Calculated properties

transition-state theory on r2SCAN+rVV10 gives the reaction O-H* + Ru(EtCp)2 → O-Ru(EtCp)* + EtCpH (Ru(EtCp)2 = bis(ethylcyclopentadienyl)ruthenium) at a full inhibitor layer of tris(dimethylamino)(methyl)silane (bound by SiMe(NMe2)3 + H* → SiC5H15N2* + C2H7N; 0.7 per nm²) on methylated amorphous SiO2 with 2.8 Si-CH3/nm² and 1.4 OH/nm² (model of SiOCH) (1.45 nm² supercell, gas pressure 10 Pa) (remark: not checked against measurements; one patch of a glass that a learned potential made; the slab may have a lower form; with estimated vibrations) a 250 °C desorption rate constant of the gaseous product, as log10(k/s⁻¹) of 5.8 and a log10 of the reaction probability at 250 °C of -23.7.